{"compound": "B2PN", "system": "two-dimensional crystal", "method": "DFT (PBEsol)", "lowest q = 0 optical phonon frequency ν_opt (minus sign if imaginary) [cm^-1]": 105.1}